Calculations on NaMnFeAs2 (#67) with r2SCAN yield an electronic DOS in a window of about ±0.4 eV centered on the Fermi energy of 0.548 states/eV per atom, a spin polarization around the Fermi energy of -0.17 % and a largest on-site spin moment of 2.613 Bohr magnetons.
Calculations on Sb substituting for Ge (Sb_Ge) (site 2 of 6) in PbSi5Ge6 (#156) (substitution level 1/18) with LAK (remark: doubtful) yield an electronic DOS in a window of about ±0.4 eV centered on the Fermi energy of 0.190 states/eV per atom.
Calculations on HfTaNb2C4 (P4/mmm) with SCAN (remark: doubtful) yield an electronic DOS in a window of about ±0.4 eV centered on the Fermi energy of 0.316 states/eV per atom.
With PBE+D3(BJ), we obtain for P substituting for S (P_S) (next to 2 Sn and 1 Ta) in TaSnS2Se2 (#6) (substitution level 1/8) an electronic DOS in a window of about ±0.4 eV centered on the Fermi energy of 0.301 states/eV per atom.
Calculations on Al substituting for Si (Al_Si) in ThRh2Si2 (#139) (substitution level 1/10) with r2SCAN yield an electronic DOS in a window of about ±0.4 eV centered on the Fermi energy of 0.504 states/eV per atom.
With r2SCAN, we obtain for Bi substituting for Te (Bi_Te) in Cd3Se2Te (#164) (substitution level 1/4) an electronic DOS in a window of about ±0.4 eV centered on the Fermi energy of 0.203 states/eV per atom.
Calculations on a neutral Mo vacancy (V_Mo) (next to 4 Ir and 8 Mo) in Mo6IrCu (#123) (cell size N_atoms = 32) with r2SCAN yield an electronic DOS in a window of about ±0.4 eV centered on the Fermi energy of 0.797 states/eV per atom.
With PBEsol, we obtain for Ge substituting for Al (Ge_Al) (14-fold site) in IrCu2Al3 (#12) (substitution level 1/12) an electronic DOS in a window of about ±0.4 eV centered on the Fermi energy of 0.276 states/eV per atom.
With WC, we obtain for ZrCo6Ge6 (#191) (remark: doubtful: the average over energy may be far from the value at the Fermi level itself, and can even change the other way) an electronic DOS in a window of about ±0.4 eV centered on the Fermi energy of 0.731 states/eV per atom.
Calculations on a two-dimensional crystal of Ta3CrSe8 with PBE yield an electronic DOS in a window of about ±0.4 eV centered on the Fermi energy of 0.321 states/eV per atom, a spin polarization around the Fermi energy of -21.05 % and a largest on-site spin moment of 2.311 Bohr magnetons.
With PBE, we obtain for TaWMoAs3 (Pm) an electronic DOS in a window of about ±0.4 eV centered on the Fermi energy of 0.486 states/eV per atom.
Calculations on a neutral Al-on-Ni antisite in TiNiAl4 (Amm2) (36-atom cell) with TPSS yield an electronic DOS in a window of about ±0.4 eV centered on the Fermi energy of 0.424 states/eV per atom.